Simulation summary

Crystal & System & Method & In–O(carboxy) bond length, shortest [Å] & Greatest interatomic distance between indium and a carboxyl oxygen bonded to it [Å] & d(In–OH) [Å] & Shortest indium–water bond length [Å] & Maximum In–O(water) bond length [Å] \\
\hline
[In(C2O4)(OH)(H2O)3] (solvent: water) & octahedral, singlet, ligand bound by 2 carboxyl O; ligand, in any protonation state: oxalate & B3LYP-D4/C-PCM with no outer waters & 2.166 & 2.181 & 2.046 & 2.271 & 2.288 \\